Computed values

At the r²SCAN level, Hf2Nb2Rh (space group I4/mmm) shows an absorption of a small sphere in water (400 to 700 nm) of 13 μm²/μm³ and an absorption of a small sphere in water (700 to 1350 nm) of 4.2 μm²/μm³. According to r²SCAN, ZrIrSi (space group Pnma) has an absorption of a small sphere in water (400 to 700 nm) of 11 μm²/μm³ and an absorption of a small sphere in water (700 to 1350 nm) of 3.5 μm²/μm³. According to r2SCAN+rVV10, La$_{2}$AsTe (space group No. 123) has an absorption of a small sphere in water (400 to 700 nm) of 11 μm²/μm³ and an absorption of a small sphere in water (700 to 1350 nm) of 16 μm²/μm³. According to r²SCAN, Zr$_{6}$CuZn$_{5}$ (space group No. 71) has an absorption of a small sphere in water (400 to 700 nm) of 13 μm²/μm³ and an absorption of a small sphere in water (700 to 1350 nm) of 4.9 μm²/μm³. At the r²SCAN level, Sc$_{6}$Ru$_{5}$Sn (space group No. 71) shows an absorption of a small sphere in water (400 to 700 nm) of 15 μm²/μm³ and an absorption of a small sphere in water (700 to 1350 nm) of 6.2 μm²/μm³. According to r²SCAN, TiNiAs (space group Pnma) has an absorption of a small sphere in water (400 to 700 nm) of 13 μm²/μm³ and an absorption of a small sphere in water (700 to 1350 nm) of 4.7 μm²/μm³. According to r²SCAN, NdFe₄P₁₂ (space group Im3̄) has an absorption of a small sphere in water (400 to 700 nm) of 5.1 μm²/μm³ and an absorption of a small sphere in water (700 to 1350 nm) of 0.86 μm²/μm³. According to r2SCAN+rVV10, Y₄AuTe₂Se (space group P2/m) has an absorption of a small sphere in water (400 to 700 nm) of 19 μm²/μm³ and an absorption of a small sphere in water (700 to 1350 nm) of 12 μm²/μm³. According to r2SCAN+rVV10, SrInBi (space group No. 62) has an absorption of a small sphere in water (400 to 700 nm) of 11 μm²/μm³ and an absorption of a small sphere in water (700 to 1350 nm) of 4.1 μm²/μm³. According to r²SCAN, Sc$_{4}$Ni$_{2}$ZnGa (space group No. 166) has an absorption of a small sphere in water (400 to 700 nm) of 15 μm²/μm³ and an absorption of a small sphere in water (700 to 1350 nm) of 13 μm²/μm³. At the r²SCAN level, Sc$_{5}$AuGa$_{2}$ (space group No. 140) shows an absorption of a small sphere in water (400 to 700 nm) of 24 μm²/μm³ and an absorption of a small sphere in water (700 to 1350 nm) of 5.4 μm²/μm³. At the r²SCAN level, Ca2Pd2Cd (space group Immm) shows an absorption of a small sphere in water (400 to 700 nm) of 30 μm²/μm³ and an absorption of a small sphere in water (700 to 1350 nm) of 7.5 μm²/μm³.